La2O6ScY (space group P1, #1) / r²SCAN / formation energy from the elements: -3.76 eV per atom
BiF6In (space group R-3, #148) / GGA-PBEsol / formation energy from the elements: -2.43 eV per atom
CNTi8 (space group Fm-3m, #225) / TPSS (remark: doubtful: it includes the strain energy of another functional's geometry) / formation energy from the elements: -0.54 eV per atom
AlGaIn2Sb4 (space group Pm, #6) / optB88-vdW / formation energy from the elements: -0.12 eV per atom
AuSbSr (space group P-6m2, #187) / GGA-PBEsol / formation energy from the elements: -0.86 eV per atom
Hf2S8TiZr (space group Pm, #6) / PET-OMAD-S+D3(BJ) (machine-learned potential) / formation energy from the elements: -1.63 eV per atom
CInY2 (space group R-3m, #166) / LAK / formation energy from the elements: -0.52 eV per atom
Pd2PtSn4 (space group C2/m, #12) / AM05 (remark: doubtful: it includes the strain energy of another functional's geometry) / formation energy from the elements: -0.47 eV per atom
AgNbRu3Ti (space group Amm2, #38) / MACE-MPA-0 (machine-learned potential) / formation energy from the elements: -0.17 eV per atom
Ge2NiRuSr (space group I-4m2, #119) / r2SCAN+rVV10 / formation energy from the elements: -0.55 eV per atom
NiPdSn4 (space group P4/mmm, #123) / r2SCAN+rVV10 / formation energy from the elements: -0.27 eV per atom
As2CdSi (space group P-4m2, #115) / RPA@r2SCAN / formation energy from the elements: -0.07 eV per atom [experimental value: As2CdSi (I-42d): formation enthalpy = -74.5 kJ/mol]
PtRhTaZn (space group I-4m2, #119) / RPA@r2SCAN / formation energy from the elements: -0.65 eV per atom
InMoO4 (space group I41md, #109) / r²SCAN / formation energy from the elements: -1.91 eV per atom
BaPtTe (space group P63/mmc) / GGA-PBEsol / formation energy from the elements: -1.10 eV per atom
Cd6TeSe5 (space group P31m) / PET-MAD-S 1.6 (machine-learned potential) / formation energy from the elements: -0.73 eV per atom